Simulation summary

Ru growth on Ru(10-15) by thermal ALD with sequential pulses of Ru(η6-ethylbenzene)(η4-1,3-cyclohexadiene) and NH₃, doses: 10 Pa for 2 s then 100 Pa for 10 s, with 5 s purges, PhEt: ethylbenzene, chd: 1,3-cyclohexadiene
functional: a mean-field microkinetic model on r²SCAN+rVV10//rev-vdW-DF2 (worse than guessing on published processes)
remark: this model missed its lab check; every site acts as a step edge in the model; the precursor already loosens a ligand as it lands; the model has no sink for the precursor's carbon, so any that stays limits growth; self-limited growth, with solid C favoured; growth that counts as self-limited may still rise with the dose
net areal density of Ru atoms added per cycle at 400 °C: 0.56 atoms/nm²